compound  system  method  remark  mean length of the stretching bonds [Å]
OH-terminated α-cristobalite SiO2(101) with 4.9 single Si-OH groups per nm²  band of the antisymmetric C-H stretch of CH2 bonded to two C (mixed with the antisymmetric C-H stretch of CH2 bonded to C and Si; one mode per cell) at the reacting site after the step O-H* + Si(nPr)Cl3 → O-Si(nPr)Cl2* + HCl, 1.6 nm² cell  DFT-PBEsol  the product may have lower forms  1.106
otherwise H-covered Si(001)-2×1  band of the antisymmetric Si-H stretch of SiH3 bonded to Ge (2 modes per cell) at the reacting site after the step SiH4(g) → SiH3* + H* (at the two atoms of one dimer (bare Ge and bare Ge)), 2.4 nm² cell  DFT-PBEsol  the product may have lower forms  1.499